When a nanosheet of PdTa₂S₃Se₃ (uniaxial strain of +2.4% in the sheet plane, transverse to the shortest primitive vector) is calculated with PBE, the electronic density of states near the Fermi level (within about 0.2 eV) is 0.133 states/eV per atom, the ΔE vs. the undeformed cell is 4.848 meV per atom and the uniaxial stress as force per unit width (positive for tension) is 1.903 N/m.
When Ru₃Ir intermetallic (Pmm2) is calculated with revTPSS, the electronic density of states near the Fermi level (within about 0.2 eV) is 0.853 states/eV per atom.
When the lanthanum hafnium iron silicide LaHfFe₄Si₄ (C2/m) is calculated with PBEsol, the electronic density of states near the Fermi level (within about 0.2 eV) is 0.775 states/eV per atom.
When InSn intermetallic (Pm-3m) is calculated with PBE, the electronic density of states near the Fermi level (within about 0.2 eV) is 0.509 states/eV per atom and the mean Fermi speed is 13.39 10⁵ m/s.